Computed values

Crystal & Symmetry & Case & Theory & Remark & Result \\
\hline
NMe3 adsorbed on bare Cu(111) & - & adsorbed as the whole molecule, 1.14 per square nanometre & r²SCAN+rVV10 & - & surface deformation energy 0.11 eV; energy cost of distorting the adsorbate from its free geometry to its adsorbed geometry 0.04 eV; interaction energy between the deformed adsorbate and the deformed surface -1.19 eV; change in nonlocal dispersion energy on adsorption -0.42 eV \\
α-Al2O3 & R-3c & Ag on Al's site, charge -2, Ag relaxed off the site, no free-carrier scattering, 1e20 defects/cm³ & r²SCAN + T-matrix and Boltzmann transport & this method missed its lab check on dopants that give free carriers; the defect's scattering is probably a little low; may not be converged in the phonon mesh & phonon thermal conductivity normal to the c-axis at 300 K 25.6 W/(m·K); κ$_{L}$ ∥ c at 300 K 26.6 W/(m·K) \\
pristine m-WO$_{3}$(001) & - & ordered monolayer of the alcohol C8H18O (R-OH → RO* + H*, R = octyl, H* on a surface anion), coverage 3.69 molecules nm⁻², 2 per surface cell & rev-vdW-DF2 & this kind of calculation missed its lab check; such changes were mostly too negative; protons moved, so the layer isn't quite the equation's product & work function shift relative to the uncoated surface, from the vacuum potential step in the absence of band bending -1.83 eV \\
the CsCl-type NiAl(110) / 12.1 N atoms per nm² / CsCl-type NiAl(110) junction & - & listed from the bottom up, close-packed rows parallel & LDA + Landauer transport & the same calculation in r2SCAN missed its lab check on sharp joins of pure metals; an idealized interface; its magnetic state is unsure; a lower structure may exist & areal resistance 3.06 fΩ m²; ⟨R⟩, average electron reflection probability 75.9 %; Landauer G/A 0.2485 ×10¹⁵ S/m² \\
surface reaction CH$_{3}$C(C)CH$_{2}$* → CH$_{3}$C(C)CH* + H* on the Al-terminated γ-TiAl(110) surface & - & - & RPBE//rev-vdW-DF2 & not checked against measurements & reaction energy relative to isolated adsorbed species, without coadsorbate interactions -0.23 eV \\
amorphous multicomponent oxide with In, Ga and Zn cations in a mole ratio of 2:3:1 & - & Ga atom (bonded to 4 O; to 5 O without the defect; 2.24 Å from the defect) at an O vacancy holding one H (charge +1; as H on metal; the missing O was bonded to 1 In, 2 Ga and 1 Zn; nearest metals Ga at 2.0 Å, Ga at 2.2 Å, Zn at 2.2 Å, In at 2.6 Å and Ga at 2.9 Å) & HSE06 on r²SCAN geometries & such values missed their lab check; a learned potential made the glass; includes a lasting rearrangement of the glass; the sign means little, as η is near 1 & ⁷¹Ga quadrupolar coupling constant C_Q 16.0 MHz \\
Sm-type Li & - & r2SCAN-relaxed structure & LAK & - & Fermi velocity averaged over the Fermi surface 9.46 ×10⁵ m/s \\
wurtzite Al0.75Sc0.25N with Gd on 12.5% of the cation sites & - & stress-free, one quasi-random Al30Sc12Gd6N48 cell, uniform polarization reversal through the layered hexagonal structure & DFT (PBEsol) & not checked against measurements & ΔE$_{sw}$ (switching barrier) 97.3 meV per formula unit; relative energy of the reversed state (initial state = 0, dopants not redistributed) 8.7 meV per formula unit \\
α-cristobalite SiO$_{2}$(101) surface with 4.9 single silanol groups per nm² & - & loss peak (mostly the antisymmetric Si-O stretch of O bonded to two Si) in the infrared difference spectrum (after less before, reacting groups only, field normal to the surface, 20 cm-1 line width) of the step O-SiH2I* + H2O → O-SiH2(OH)* + HI (earlier: SiH2I2 binds at O-H and loses I as HI), cell area 1.6 nm² & r²SCAN+rVV10 & not checked against measurements; the product may have lower forms & loss of infrared intensity per cell, expressed as that of a single line of equal height 220 km/mol \\
reaction AlH3(N(CH3)3)* → AlH3* + N(CH3)3* on Ru(0001) precovered with 13.8 Al per nm² & - & surface cell area 1.02 nm² & r²SCAN+rVV10//rev-vdW-DF2 & the same calculation in rev-vdW-DF2 missed its lab check on clean surfaces' barriers; an adsorbed state may be short-lived; the surface itself rearranges; no saddle, as the path falls straight to the products; the top lies below the separated reactants or products & activation energy along the proposed path, from the adsorbed reactant -0.38 eV \\
gaseous GaC8ClH19N in the saturated vapor over solid Ga2(NEt2)2(tBu)2Cl2 & - & molecular solid, space group: P$\bar{1}$, formula units per primitive cell: 1 & rev-vdW-DF2 & this method missed its lab check on differences between like compounds; melting and decomposition are ignored; this method overstates metal-organics' vapor pressures, on average over tenfold; a very soft mode may overstate the entropy and pressure; this functional's sublimation energies depend on the pseudopotentials & vapour-phase mole fraction at the temperature where the vapour pressure reaches 1 Torr 0.018 \\
a free-standing (112) film of 8 cation layers cut from tetragonal (P42/nmc) HfO2 & - & indexed on a 3.6 × 3.6 × 5.2 Å cell, with 1 × (O added as a peroxide) on each face per 36 Å² cell & r²SCAN+rVV10 & not checked against measurements & effective CN in cation plane 1, counted from the surface of higher vacuum energy 5.8; effective CN in cation plane 2, counted from the surface of higher vacuum energy 6.1; effective CN in cation plane 3, counted from the surface of higher vacuum energy 7.1; effective CN in cation plane 4, counted from the surface of higher vacuum energy 6.4; effective CN in cation plane 5, counted from the surface of higher vacuum energy 6.0; effective CN in cation plane 6, counted from the surface of higher vacuum energy 7.4 \\
Si(001)-(2×1):Cl with a single C atom directly beneath the reaction site & - & reaction SiH4(g) + Cl* → H* + SiH3Cl(g) (exchange with a surface group; the two bonds swap partners) at a surface Si atom, 2.36 nm² surface cell & RPBE//r²SCAN+rVV10 & not checked against measurements & adsorption energy before reaction (negative if bound) 0.07 eV; energy change on going from the separated reactants to the separated products -0.29 eV; ΔE$_{rxn}$ from the separated reactants to the adsorbed products, prior to desorption -0.21 eV; desorption energy E$_{des}$ (gaseous product) -0.09 eV \\
non-defect Ga-O bond near the interface of a-InGa$_{3}$Zn$_{2}$O$_{8}$ covered by a-HfO$_{2}$ & - & 2.2 Å into the amorphous InGa3Zn2O8 from interface 1, total charge 0, reaction: Ga-O + NH3 → Ga-NH2 + H-O & HSE06 hybrid DFT & one path at one site in one model; an end point may not be fully relaxed; more than one step, with one saddle converged; not checked against measurements & E$_{TS}$ − E$_{IS}$ 1.11 eV \\
InGaZnO$_{4}$ (amorphous) & - & Zn atom (bonded to 4 O; 2.64 Å from the defect) at an O vacancy (charge 0; the missing O was bonded to 1 Ga and 3 Zn; nearest metals Zn at 1.7 Å, Zn at 1.8 Å, Ga at 1.8 Å, Zn at 2.6 Å and In at 3.4 Å) & r2SCAN meta-GGA & not checked against measurements; a learned potential made the glass; with the core hole its sign may differ & Zn 1s XPS binding energy shift (initial-state approximation) referenced to the mean of all Zn sites in the defect-free film 0.51 eV; initial-state contribution to the Zn 1s binding energy shift, referenced to the same atom with no defect present 0.31 eV \\
the gas-phase dissociative ionization e⁻ + PbOCl → PbCl⁺ + O + 2 e⁻ & - & - & CCSD(T)//ωB97X-D3(BJ) & not checked against measurements & thermodynamic threshold (T = 0 K) 10.02 eV \\
cyclo[CH(SiH)CHCHCHCH] adsorbate on the Si-terminated (111) surface of CoSi$_{2}$ & - & - & RPBE//rev-vdW-DF2 & the same calculation in rev-vdW-DF2 missed its lab check & ΔE$_{form}$ with SiH$_{4}$, CH$_{4}$ and H$_{2}$ gases as the energy reference 6.33 eV \\
Pca2_1 ZrO$_{2}$:(Al,Ga) with 6.25% Al and 6.25% Ga on the cation sublattice and 3.12% charge-compensating V_O on the O sublattice & - & cell and ions relaxed to zero stress, single Zr$_{28}$Al$_{2}$Ga$_{2}$O$_{62}$ SQS cell & HSE06 on r²SCAN+rVV10 geometries & not checked against measurements; the polar phase is strongly distorted & calculated E$_{gap}$ (counting any defect levels) 5.44 eV \\
aqueous [CoCl2(H2O)4]⁺ & - & octahedral, singlet & ωB97M-V/SMD//B3LYP-D4 with no outer waters & a closed shell was kept, though an open one is lower & smallest Co–Cl Wiberg bond index (WBI) 0.47; max. WBI(Co–Cl) 0.48; Co–OH2 Wiberg bond index 0.34 \\
dissociative electron attachment to gas-phase SiF(OH)$_{2}$ yielding F⁻ and Si(OH)$_{2}$ & - & - & B2GP-PLYP-D3(BJ)//ωB97X-D3(BJ) & not checked against measurements & thermodynamic threshold (T = 0 K) 1.21 eV \\
amorphous multicomponent oxide with In, Ga and Zn cations in a mole ratio of 3:1:1 & - & Zn atom (neighbours O at 1.91, 1.94, 1.98 and 2.15 Å; H at 1.98 Å; nearest metal Zn at 2.82 Å; 1.98 Å from the defect) at an O vacancy holding two H (charge +1; as two H on metals; the missing O was bonded to 1 In and 3 Zn; nearest metals Zn at 2.0 Å, Zn at 2.1 Å, In at 2.2 Å, Zn at 2.8 Å and Zn at 3.3 Å) & LAK on r²SCAN geometries & a learned potential made the glass; the structure isn't a minimum in HSE06; the isotropic part lacks core polarization; this form is never the stable one in HSE06 & isotropic value of the ⁶⁷Zn hyperfine A tensor -46.5 MHz; zinc-67 principal hyperfine parameter A of smallest magnitude -36.9 MHz; principal ⁶⁷Zn HFCC (middle in magnitude) -41.6 MHz; ⁶⁷Zn hyperfine coupling A$_{zz}$ (largest-magnitude principal value) -61.1 MHz \\
gas-phase reaction La(NMe2)3 + NH3 → La(NH2)(NMe2)2 + HNMe2 & - & - & PBE0-D3(BJ) & - & transition-state imaginary wavenumber (magnitude) 1218 cm^-1; length of the N-H bond being cleaved at the first-order saddle point 1.278 Å; length of the La-N bond being cleaved at the first-order saddle point 2.507 Å; d(N-H) of the forming bond in the transition state 1.350 Å; d(La-N) of the forming bond in the transition state 2.550 Å \\
bare Co(0001) & - & MoO2Cl2 adsorbed on a full inhibitor layer of (dimethylamino)trimethylsilane (bound by SiMe3(NMe2) → SiC5H14N* + ½ H2; 2.0 per nm²), 1.47 nm² cell & optB88-vdW//r²SCAN+rVV10 & not checked against measurements & energy of molecular adsorption, with negative values meaning bound -2.49 eV \\
the aqueous equilibrium [In(H2O)6]³⁺ + C4H13N3 ⇌ [In(C4H13N3)(H2O)3]³⁺ + 3 H2O & - & ligand, in any protonation state: diethylenetriamine & r²SCAN-D4/SMD//B3LYP-D4 with no outer waters & the same calculation in ωB97M-V/SMD missed its lab check; the method's mean absolute error on like measurements is 8.8 log units & log stability constant (log₁₀ K) at 25 °C 25.5 \\